First-principles data

We ran PET-OMat-S (machine-learned potential) on a neutral Se-site vacancy in TaNb$_{4}$Se$_{2}$S$_{2}$ (space group C2/m, #12) (27-atom supercell, referenced to the pure elements) and found that its defect formation enthalpy ΔH$_{f}$ is 2.75 eV.

We ran DFT (r2SCAN) on HfV$_{3}$Co$_{4}$Si$_{4}$ (space group Pm, #6) and found that its mean separation ⟨d⟩ between hafnium and its 16 closest neighbors is 2.861 angstrom and its mean separation ⟨d⟩ between vanadium and its 16 closest neighbors is 2.819 angstrom.

When Pd incorporated on the Ir sublattice in Cs$_{2}$KIrBr$_{6}$ (space group Fm-3m, #225) (1 in every 4 substituted) is calculated with DFT-LDA (remark: doubtful: it includes the strain energy of another functional's geometry), the substitutional energy is 0.07 eV.

When Ag substituting for Pt in PtPdGe4 (space group R-3m) (1 in 4) is calculated with N12, the substitutional energy is 1.97 eV.

We ran DFT (r2SCAN) on F substituting for N (next to 6 Nb) in ZrNb3N4 (space group P-6m2) (1 in 16) and found that its unit-cell edge length a is 3.023 angstrom, its lattice parameter c is 11.23 angstrom, its ⟨d⟩ from the doped site to its 6 NNs is 2.339 angstrom and its volume change per atom is 1.387 %.

When PdSnS$_{4}$ (space group P2/m, #10) is calculated with HSE06+D3, the unit-cell edge length a is 5.670 angstrom, the cell parameter along the b axis is 3.586 angstrom, the lattice parameter c is 6.151 angstrom, the theoretical density is 4.692 g cm⁻³, the mean nearest-neighbour distance is 2.409 angstrom and the angle β between the conventional lattice vectors a and c is 91.05 degrees.

We ran r²SCAN+D3(BJ) on a 2D slab of WMo$_{2}$SnS$_{8}$ (space group Pm, #6) (2 layers thick) (remark: doubtful) and found that its WF is 5.86 eV.

When Ag incorporated on the Ti sublattice (site 1 of 2) in Ni3Ti-type TiPt$_{3}$ (1 in every 8 substituted) is calculated with BEEF-vdW, the density of electronic states g(E) within roughly 0.4 eV on either side of the Fermi level is 0.595 states/eV per atom.

We ran DFT (PBEsol) on Y$_{3}$AuZn$_{2}$Al$_{3}$ (space group P-62m, #189) and found that its calculated E$_{gap}$ is 0.00 eV.

When Y incorporated on the Ca sublattice in Ca$_{2}$SiS$_{4}$ (calcium thiosilicate) (space group Fddd, #70) (1 in every 8 substituted) is calculated with DFT (r2SCAN) (remark: doubtful: the moment doesn't fit the electron count, so bands are partly filled on this k-mesh), the net magnetic moment of the simulation cell (spin only) is 0.704 μ_B and the maximum site-projected spin moment is 0.165 μ_B.

When TiNb$_{2}$Mn$_{3}$ (space group P4/mmm, #123) is calculated with PBEsol+DMFT, the largest screened d-shell local moment in the paramagnetic phase is 0.222 μ_B, the instantaneous d-shell moment (maximum over sites) is 1.863 μ_B and the quasiparticle mass renormalisation is 1.333.

When a neutral Ge-on-Sn antisite defect (2-fold site) in Sn$_{2}$Ge$_{2}$STe$_{3}$ (space group Pm, #6) (32-atom supercell, referenced to the pure elements) is calculated with rVV10, the defect formation enthalpy ΔH$_{f}$ is 0.55 eV.

When a neutral interstitial O atom in Ti$_{9}$ZnIn$_{2}$ (space group P4/mmm, #123) (supercell size: 24 atoms) is calculated with EV93, the density of electronic states g(E) within roughly 0.4 eV on either side of the Fermi level is 1.142 states/eV per atom.

We ran DFT (r2SCAN) on the CdIn$_{4}$As$_{4}$Se (11-20) surface (space group R3m, #160) (4.3 Å thick layer) and found that its conduction band minimum below the vacuum level is 3.53 eV.

We ran PET-OMAD-S (machine-learned potential) on the B2 caesium hydride (110) surface (10.5 Å thick layer) and found that its surface energy is 0.17 J/m2.

When Ca substituting for Li in LiRuO3 (space group R-3c) (1 in 8) is calculated with WC (remark: doubtful: a missing or small moment may come from starting with too little spin, or none), the density of electronic states g(E) within roughly 0.4 eV on either side of the Fermi level is 0.627 states/eV per atom.

When Gd$_{2}$Ge$_{2}$O$_{7}$ (gadolinium digermanate) (space group C2/m, #12) is calculated with rigid-ion Morse (force field) (remark: without LO-TO splitting), the maximum zone-center phonon frequency (no LO-TO splitting) is 994 cm⁻¹.

We ran r²SCAN+rVV10 on a (010)-oriented surface of NaNiO$_{2}$ (sodium nickelate) (space group P2$_{1}$/c, #14) (6.0 Å thick layer) (remark: doubtful: it includes the strain energy of another functional's geometry) and found that its surface energy is 1.40 J/m2.

When TaV$_{2}$Ni (space group Ama2, #40) is calculated with hybrid DFT (HSE06) (remark: doubtful: it includes the strain energy of another functional's geometry), the formation enthalpy is -0.07 eV/atom.

When a 2D slab of ZrTe$_{3}$ (zirconium tritelluride) (space group P2$_{1}$/m, #11) (1L nanosheet) is calculated with HSE06+D3(BJ), the calculated E$_{gap}$ is 0.00 eV. Measurements on bulk ZrTe3 (monoclinic, P21/m) find a band gap of 0 eV (a metal, no gap).

When Li substituting for Mg (4-fold site) in Mg5ZnGa2 (space group P63/mmc) (1 in 30) is calculated with hybrid DFT (HSE06), the density of electronic states g(E) within roughly 0.4 eV on either side of the Fermi level is 0.237 states/eV per atom.

When Rb4O8I3Cl (space group Imm2) is calculated with DFT (r2SCAN) (remark: doubtful: two programs disagree under PBEsol), the formation enthalpy is -0.93 eV/atom.

When Zr incorporated on the Al sublattice (site 1 of 2) in SrAl$_{4}$O$_{7}$ (strontium dialuminate) (space group C2/c, #15) (1 in every 8 substituted) is calculated with r²SCAN+rVV10, the substitutional energy is 1.44 eV.

We ran DFT (PBEsol) on the (10-10) surface of Zr6Ga2Al (space group P-62m) (13.0 Å film) and found that its WF is 3.78 eV.